According to HSE06-D3//r2SCAN+rVV10, tris(N,N'-diisopropylformamidinato)yttrium adsorbed on α-cristobalite SiO2(101) with 4.9 single silanols per nm² (coverage 0.61 per nm², intact) (remark: the same calculation in r2SCAN+rVV10 missed its lab check) has an Ead (negative values indicate attraction to the surface) of -1.23 eV. At the ωB97M-V//r2SCAN+rVV10 level, SiMe3Cl adsorbed on Si(111), with one CH3 on each top Si atom (coverage 0.87 per nm², intact) (remark: not checked against measurements) shows an Ead (negative values indicate attraction to the surface) of -0.35 eV. At the rev-vdW-DF2//r2SCAN+rVV10 level, atomic O adsorbed on fluorinated monoclinic HfO2(-111), with 18.3 F per nm² (coverage 0.76 per nm²) (remark: not checked against measurements; the surface is metastable, as it has a lower form; a bond of the surface opens) shows an Ead (negative values indicate attraction to the surface) of -2.04 eV and an adsorption energy per half O₂ molecule consumed, free O₂ as reference of 1.04 eV. According to r2SCAN+rVV10, CH2 adsorbed on bare α-Al2O3(0001) (coverage 0.73 per nm², intact) (remark: not checked against measurements) has an Ead (negative values indicate attraction to the surface) of -2.79 eV.